## O vacancy near the amorphous HfO<sub>2</sub>/amorphous InGaZn<sub>4</sub>O<sub>7</sub> interface, 1.8 Å into the amorphous InGaZn4O7 from interface 1
HISS results
remark: one site in one model; one charge is only metastable; the glass itself may hold the carrier; a lower structure may be missing; the same calculation in HSE06 missed its lab check
thermodynamic transition level ε(+2/0) relative to the valence band maximum of amorphous InGaZn<sub>4</sub>O<sub>7</sub>: 3.83 eV

## N on O's site near the interface of amorphous Al2O3 on amorphous InGaZn4O7, 0.8 Å into the amorphous Al2O3 from interface 1, at a site bonded to 2 Al + 1 Zn
r2SCAN meta-GGA results
remark: one site in one model; one charge is only metastable; the glass itself may hold the carrier; the same calculation in HSE06 missed its lab check
thermodynamic transition level ε(+1/0) relative to the valence band maximum of amorphous InGaZn<sub>4</sub>O<sub>7</sub>: -0.60 eV